First-principles data

| formula | symmetry | method | volume per atom [A^3/atom] |
|---|---|---|---|
| Ga1 In1 N2 | Pmn21, no. 31 | GFN1-xTB (tight binding) | 14.9 |
| Ag2 As2 S3 Se1 Te2 | Cm, no. 8 | PET-OMat-S (machine-learned potential) | 28.2 |
| Ge2 O8 Si1 Sn1 | C2, no. 5 | rigid-ion Morse (force field) | 20.1 |
| Cs5 Sb3 Sr2 | I4/mmm, no. 139 | PBEsol | 46.8 |